HISS+SOC run on rhombohedral ReB₃ (R-3m) finished: cell volume per atom = 8.9 Å^3/atom
DFT (LDA) run on cubic IrPdSi (F-43m) finished: cell volume per atom = 14.5 Å^3/atom
PET-OMat-S (machine-learned potential) run on tetragonal Li₂RbPS₄ (I-42m) finished: cell volume per atom = 23.0 Å^3/atom
hybrid DFT (HSE06) run on cubic Li₃Ga (Fm-3m), (110) plane strained biaxially by -3.6% finished: cell volume per atom = 15.1 Å^3/atom
SG4 run on monoclinic BaP (C2/m) finished: cell volume per atom = 29.1 Å^3/atom
DFT (r2SCAN) run on orthorhombic Ti₂VSi₃ (Amm2), (100) plane strained biaxially by -0.8% finished: cell volume per atom = 13.7 Å^3/atom
HISS run on orthorhombic Li₃IrO₄ (Cmmm) (remark: not the ground state) finished: cell volume per atom = 8.9 Å^3/atom
r2SCAN+SOC run on trigonal CuLuSe₂ (P3m1) finished: cell volume per atom = 26.5 Å^3/atom
HISS run on triclinic BaBO₃ (P1), 3 GPa finished: cell volume per atom = 14.4 Å^3/atom
rVV10 run on rhombohedral GeSbSe₃ (R-3) finished: cell volume per atom = 27.7 Å^3/atom
DFT (PBEsol) run on tetragonal SrAgGe₃ (I4mm) finished: cell volume per atom = 21.4 Å^3/atom
rev-vdW-DF2 run on monoclinic BiSb₃Se₄Te₂ (Pm) finished: cell volume per atom = 30.2 Å^3/atom
optB88-vdW+U run on spinel Ni₂GeO₄ finished: cell volume per atom = 10.1 Å^3/atom
DFT (LDA) run on orthorhombic ScAgGa (Imm2) finished: cell volume per atom = 17.4 Å^3/atom
hybrid DFT (HSE06) run on orthorhombic SnPb₃C₂Ge₂ (Pmm2), (001) plane strained biaxially by -0.8% finished: cell volume per atom = 23.7 Å^3/atom
DFT (PBEsol) run on trigonal YLu₂Cd₃ (P-3m1) finished: cell volume per atom = 24.1 Å^3/atom